rev-vdW-DF2 run on anti-rutile dititanium nitride, In_Ti center, 1 out of 16 finished: density of states within about 0.4 eV of the Fermi level = 0.561 states/eV per atom
HISS run on C3Nb2Y2 (P-1), neutral Y_Nb center, calculated in a cell of 35 atoms finished: density of states within about 0.4 eV of the Fermi level = 0.288 states/eV per atom
r2SCAN+rVV10 run on AgMg5Rh (P4/mmm), Ni_Rh center, 1 out of 4 finished: density of states within about 0.4 eV of the Fermi level = 0.404 states/eV per atom
PBEsol run on TiNb3C2N2 (I4/mmm), Mo substituting for Nb (next to 2 C and 4 N), 1 in 12 finished: density of states within about 0.4 eV of the Fermi level = 0.429 states/eV per atom
PBEsol run on Sn2Zn (Fm-3m), neutral H_i center, calculated in a cell of 24 atoms (remark: doubtful) finished: density of states within about 0.4 eV of the Fermi level = 0.391 states/eV per atom
HSE06 run on Pd2Se3 (R-3c) finished: density of states within about 0.4 eV of the Fermi level = 0.389 states/eV per atom
HSE06 run on Co4Ge3Hf6Si3 (Amm2) finished: density of states within about 0.4 eV of the Fermi level = 0.463 states/eV per atom, energy of mixing from Hf3Co2Si3 and Hf3Co2Ge3 in the Cmcm structure = 14.49 meV/atom
HSE06 run on Cu9HfMg2 (R-3m), Pt_Cu center (site 1 of 3), 1 out of 36 finished: density of states within about 0.4 eV of the Fermi level = 0.396 states/eV per atom